Fe2HfSn [Fm-3m] by r²SCAN → minimum iron–hafnium bond distance d$_{min}$ 2.73 Å, minimum iron–tin bond distance d$_{min}$ 2.73 Å
monoclinic Na$_{2}$LiNp$_{3}$S$_{6}$ [No. 12] by r²SCAN → minimum neptunium–sulfur bond distance d$_{min}$ 2.81 Å, minimum lithium–sulfur bond distance d$_{min}$ 2.87 Å, minimum sodium–sulfur bond distance d$_{min}$ 2.91 Å
tetragonal LaBi$_{2}$Cu$_{2}$O$_{4}$S$_{2}$ [No. 139] by r2SCAN+rVV10 → minimum bismuth–oxygen bond distance d$_{min}$ 2.24 Å, minimum copper–sulfur bond distance d$_{min}$ 2.34 Å, minimum lanthanum–oxygen bond distance d$_{min}$ 2.48 Å
trigonal Ac$_{3}$Ni$_{2}$GaO$_{9}$ [No. 164] by r2SCAN+U → minimum gallium–oxygen bond distance d$_{min}$ 1.96 Å, minimum nickel–oxygen bond distance d$_{min}$ 1.96 Å, minimum actinium–oxygen bond distance d$_{min}$ 2.76 Å
tetragonal Ba$_{2}$Cu$_{3}$ZnGe$_{4}$ [No. 115] by r²SCAN → minimum copper–germanium bond distance d$_{min}$ 2.54 Å, minimum zinc–germanium bond distance d$_{min}$ 2.58 Å, minimum barium–germanium bond distance d$_{min}$ 3.35 Å
monoclinic Cs$_{2}$Cd$_{3}$Cl$_{8}$ [No. 12] by r2SCAN+rVV10 → minimum cadmium–chlorine bond distance d$_{min}$ 2.60 Å, minimum cesium–chlorine bond distance d$_{min}$ 3.34 Å
monoclinic TlNpBr$_{5}$ [No. 15] by r2SCAN+U → minimum neptunium–bromine bond distance d$_{min}$ 2.71 Å, minimum thallium–bromine bond distance d$_{min}$ 3.30 Å
tetragonal SrIr$_{2}$Zn$_{2}$B [No. 123] by r²SCAN → minimum iridium–boron bond distance d$_{min}$ 2.07 Å, first-neighbor distance r(Zn–Zn) 2.59 Å, minimum strontium–boron bond distance d$_{min}$ 2.89 Å